DFT (r2SCAN) gives Cr incorporated on the vanadium sublattice (Cr_V) (next to 12 V and 2 Zn) in ZnV8 in I4/mmm, no. 139 (1 in 24) a substitution energy of 0.42 eV.
DFT (r2SCAN) gives a neutral Ti vacancy (V_Ti) in Ti2CaSrO6 in I-42m, no. 121 (40-atom cell) a mean outward shift of the defect site's first shell of neighbours of 0.087 Å and a largest shift of a host atom of 0.221 Å.
DFT (PBEsol) predicts that Hf2TiIrO8 in Cmm2 (remark: doubtful; without LO-TO splitting) has a top optical phonon of 781 cm⁻¹.
N12 gives Co3Ni2Ag3 in Cmmm an energy of formation of 0.37 eV per atom.